Simulation summary

pristine TiN(100), reaction Et2S → C4H9S* + H* (by C-H scission, with the H going to the surface's N; Et2S = diethyl sulfide), 1.16 nm² cell
functional: r2SCAN+rVV10
bond distance of the new H-N bond in the final state: 1.04 Å